r²SCAN gives LiCuSnO4 (space group C2/m) an incompressibility of 106 GPa.

r²SCAN predicts that the (023) surface of Hf3CuO (space group Cmcm) has a WF of 3.9 eV.